{"compound": "Mo(110)-(2×1)-O (θ = 1/2, 3-fold hollow sites)", "system": "F atom (bonded to Hf; one of 2 alike) of intact adsorbed HfF4, areal coverage of 0.89 per square nanometer", "method": "PBEsol ΔSCF on r2SCAN+rVV10 geometries", "remark": "its lab check passed, but had no case like this", "core-level F 1s binding energy (from the Fermi level, calibrated to one measured line) [eV]": 684.88}
{"compound": "AlN(0001), with three F for every four top Al atoms", "system": "surface F atom (bonded to Al; level with the surface's top heavy atom; one of 3 alike)", "method": "PBEsol ΔSCF on r2SCAN+rVV10 geometries", "remark": "its lab check passed, but had no case like this; the slab has an unscreened polarization field", "core-level F 1s binding energy (from the vacuum level, calibrated to one measured line) [eV]": 690.73}
{"compound": "a-Al2O3 with OH coverage of 7.2 nm⁻²", "system": "F atom (in HF, which has no bond to the surface; bonded to H; donating an H bond to O) of reacted SF4 (split into F2OS (with O from the slab, with no bond to the surface), HF (with H from the slab, with no bond to the surface) and F (on Al)), areal coverage of 0.90 per square nanometer", "method": "PBEsol ΔSCF on r2SCAN+rVV10 geometries", "remark": "its lab check passed, but had no case like this; one small patch, and a learned potential made the glass; the surface is metastable, as it has a lower form; other products may be lower", "core-level F 1s binding energy (from the vacuum level of the adsorbate-free surface, calibrated to one measured line) [eV]": 690.59}
{"compound": "hydroxylated m-ZrO2(-111) at a bridging OH coverage of 4.5 nm⁻²", "system": "F atom (bonded to Zr of the surface; accepting an H bond from O) of reacted HF (split into F (on Zr) and H (on O)), areal coverage of 0.75 per square nanometer", "method": "r2SCAN ΔSCF on r2SCAN+rVV10 geometries", "remark": "its lab check passed, but had no case like this; other products may be lower", "core-level F 1s binding energy (from the vacuum level of the adsorbate-free surface, calibrated to one measured line) [eV]": 688.84}